Calculated properties

Within PET-OMat-S (machine-learned potential), Fe2NiAl3 (P-3m1, no. 164) is found to have a formation energy from the elements of -0.46 eV/atom.
Within r2SCAN+D3(BJ), an ultrathin sheet of ordered In0.5Ga0.5Se (P3m1, no. 156) (4 layers) is found to have a calculated band gap of 0.92 eV.